DFT results

compound & space group & system & theory & result & measured \\
\hline
HfZnN$_{2}$ & P3m1 & - & an optimally tuned hybrid with spin-orbit coupling & calculated band gap 3.33 eV & - \\
Hf2Al3C4 & P63/mmc & (0001) surface & the study of adsorption in HSE06+D4 (starting from r2SCAN's structures) & adsorption energy of Cl by HSE06+D4 -2.79 eV; adsorption energy of NH3 by HSE06+D4 -1.62 eV; adsorption energy of Cl less that of NH3 by HSE06+D4 -1.17 eV & - \\
gehlenite Al$_{2}$Ca$_{2}$SiO$_{7}$ & - & - & r²SCAN & magnetic moment 0.00 μB/atom & - \\
Ag$_{2}$GeTeS$_{2}$ & Cc & - & r²SCAN & magnetic moment 0.00 μB/atom & - \\
Nd3FeO6 & Cmc21 & - & HSE & volume 14.9 Å³/atom & - \\
CdAg$_{2}$SiTeSe$_{3}$ & P1 & - & the study of doping limits (r2SCAN, against HSE06's band edges) & p-type doping limit above the valence-band top 0.38 eV; n-type doping limit below the conduction-band bottom 0.49 eV; higher doping limit 0.49 eV & - \\
zinc-blende AlP & F-43m & - & r²SCAN & calculated band gap 1.93 eV & band gap 2.43 eV (zincblende, 300 K, indirect) \\
In$_{3}$Se$_{4}$ & R$\bar{3}$m & - & r2SCAN+rVV10 & calculated band gap 0.00 eV & In3Se4 (phase not stated): optical gap 0.55 eV (approximate, self-doped n-type) \\
UFeAl & Amm2 & (102) surface & r²SCAN & surface energy 1.46 J/m2 & - \\
Cu$_{3}$Sr$_{2}$Ge$_{5}$ (101) & Ibam & slab: large & RPBE & adsorption energy of OH by RPBE -0.33 eV; adsorption energy of CO by RPBE -0.65 eV; adsorption energy of OH less that of CO by RPBE 0.31 eV & - \\
thoreaulite (Ta$_{2}$SnO$_{6}$) & - & - & an optimally tuned hybrid with spin-orbit coupling & calculated band gap 3.79 eV & - \\
ZrRh3B & Pm-3m & (110) surface & r2SCAN+rVV10 & work function 4.11 eV & - \\
Al$_{2}$ScB$_{6}$ (11$\bar{2}$1) & P6/mmm & - & r²SCAN & surface energy 1.86 J/m2 & - \\
Ba$_{5}$As$_{3}$ & P6$_{3}$/mcm & - & r²SCAN & calculated band gap 0.19 eV & - \\
CrHf15N8 & Imm2 & - & r²SCAN & formation energy -1.27 eV/atom & - \\
Zn3Ga2Se6 & C2 & (100) surface & r²SCAN & surface energy 0.47 J/m2 & - \\
ZnTi$_{4}$N$_{2}$ & P6$_{3}$/mmc & neutral nitrogen vacancy, μ_N at the N-rich limit & r²SCAN & formation energy 4.64 eV & - \\
CuAlTe2 & I-42d & - & r2SCAN+rVV10 & bulk modulus 59 GPa & - \\
Al$_{6}$Mo & Cmcm & - & r²SCAN & magnetic moment 0.00 μB/atom & - \\
Ru$_{2}$Mo (20$\bar{1}$) & C2/m & - & r²SCAN & work function 4.77 eV & - \\
Mo$_{2}$La$_{2}$C$_{3}$ & C2/m & - & r²SCAN & volume 16.5 Å³/atom & - \\
Cr3Ni7 & C2/m & - & r²SCAN & bulk modulus 182 GPa & - \\
Cr8WMo7F48 & R-3 & - & r2SCAN+U & formation energy -2.91 eV/atom & - \\
Nb$_{5}$Te (010) & Cmmm & - & RPBE & adsorption energy of H by RPBE -0.76 eV; adsorption energy of N by RPBE -2.34 eV; adsorption energy of H less that of N by RPBE 1.585 eV & - \\